First-principles data

the gas-phase dissociation CoCl2(NCMe)⁻ (in loosely held pieces) → CoCl(NCMe) + Cl⁻ (NCMe: acetonitrile) was studied in ωB97M-V//ωB97X-D3(BJ) (remark: not checked against measurements), where its dissociation energy D_0 equals 2.01 eV. Within ωB97M-V//ωB97X-D3(BJ), the gas-phase dissociation Mo(CO)5(PMe3)⁻ → Mo(CO)4(PMe3)⁻ + CO (remark: not checked against measurements; more diffuse functions might bind the anion more; the ion is at best metastable; a dipole-bound anion wouldn't show in this basis) is found to have a dissociation energy D_0 of 0.27 eV. the gas-phase dissociation C3H6⁺ → allyl + H⁺ (parent molecule: propene, allyl: allyl radical) was studied in ωB97M-V//ωB97X-D3(BJ) (remark: not checked against measurements), where its dissociation energy D_0 equals 7.71 eV. the gas-phase dissociation Ge(CH2tBu)Cl3⁺ → Ge(CH2tBu)Cl2⁺ + Cl was studied in ωB97M-V//ωB97X-D3(BJ) (remark: not checked against measurements; the ion is at best metastable), where its dissociation energy D_0 equals 1.37 eV.